Simulation summary

PET-MAD-S 1.6 (machine-learned potential) gives the InGaSe₂ (110) surface (space group P4/mmm) (d_slab = 11.5 Å) a surface energy σ of 0.26 J/m2. LDA predicts that the NiAgCu₂ (101̄0) surface (space group P3̄m1) (d_slab = 6.9 Å) has a D(E) averaged from about 0.2 eV below to about 0.2 eV above EF of 0.719 states/eV per atom. PBEsol gives a neutral Ga-on-As antisite (GaAs) in Ga₃AsSb₂ (space group P3m1) (24-atom supercell, referenced to the pure elements) an E_f of 1.36 eV. LDA gives a sheet of MoSeTe (space group P3̄m1) (layer count 1) (remark: doubtful) an EA of 4.39 eV. rVV10 gives a neutral Zr-on-Ti antisite (ZrTi) in Zr₃TiN₄ (space group Pm3̄m) (32-atom supercell) a D(E) averaged from about 0.4 eV below to about 0.4 eV above EF of 0.369 states/eV per atom. PBE predicts that a neutral vacant Cr site (VCr) (6-fold site) in a sheet of Cr₃AlO₄Cl₄ (24-atom supercell) (remark: doubtful) has an ionisation energy of 6.30 eV. PBE predicts that the InGaAl₂N₄ (100) surface (space group I4̄) (d_slab = 4.6 Å) has an ionisation energy of 4.64 eV. PBEsol gives GaAl4 (space group P-1) a length of lattice vector a of 2.888 Å, a b-axis lattice constant of 4.919 Å and a unit-cell edge length c of 6.360 Å. PBE gives a neutral N self-interstitial (Nᵢ) in B1 hafnium mononitride (32-atom host supercell, N-rich regime) (remark: doubtful) an E_f of 2.89 eV. rev-vdW-DF2 gives MoVSeTe₃ (space group P3m1) a length of lattice vector a of 3.490 Å and a unit-cell edge length c of 13.61 Å. PBEsol gives SnSi3Ge2N8 (space group Pm) (remark: doubtful) a hole effective mass mh* harmonically averaged over directions of 2.010 m0. r²SCAN predicts that Ge₂SiC (space group P3m1) (remark: doubtful: it includes the strain energy of another functional's geometry) has a heat of formation of 0.45 eV atom⁻¹. PBE predicts that the α-germanium monotelluride (112̄0) surface (space group R3m) (d_slab = 22.9 Å) has an EA of 4.19 eV. Experimentally, GeTe (R3m) has an electron affinity of 4.2 eV (2e+20 carriers per cm³, from Al-Al2O3-GeTe junction, tunnelling). PBEsol+U gives Cr2FeCoO6 (space group R3) a magnetization M of 1.49 μB per atom. PBE gives a neutral Pb vacancy in Sn2PbSeTe2 (space group P3m1) (24-atom cell, from the pure elements) (remark: doubtful: it includes the strain energy of another functional's geometry) an E_f of 0.88 eV. PBEsol gives a (0001) film of HfTi₃ (about 9 Å thick, with aluminum in place of the outermost hafnium) a work function φ of 4.30 eV. PBE gives Si-site Sb (SbSi) in Sn₃SiGe₄ (space group P3m1) (1/4 substitution) (remark: doubtful: it includes the strain energy of another functional's geometry) a substitution energy of -0.10 eV. r²SCAN gives O-site As (AsO) in a sheet of magnesium metatitanate (1/18 substitution) (remark: doubtful) an EA of 2.90 eV. PBE gives the hexagonal close-packed nickel (0001) surface (d_slab = 10.2 Å) a mean nearest-neighbor separation of 2.472 Å, a film thickness t from the outermost nuclear positions of 8.116 Å and a shortest nearest-neighbor distance of 2.470 Å. LDA gives the TiMoC (112̄0) surface (space group P3m1) (d_slab = 6.0 Å) (remark: doubtful: it includes the strain energy of another functional's geometry) a surface energy σ of 3.54 J/m2. PBE predicts that a sheet of tungsten telluride has an EA of 3.61 eV. LDA gives TaWMo (space group Fmm2) (remark: doubtful: it includes the strain energy of another functional's geometry) a heat of formation of -0.08 eV atom⁻¹. r2SCAN+rVV10 predicts that a neutral vacant Si site (VSi) in zinc silicate (space group I4̄2d) (28-atom supercell) has a M_tot per cell of 4 μB and a largest atomic spin magnetic moment of 0.755 μB. r²SCAN gives Si-site Ge (GeSi) in LaPt₃Si (space group Pmm2) (1/6 substitution) a D(E) averaged from about 0.4 eV below to about 0.4 eV above EF of 0.484 states/eV per atom.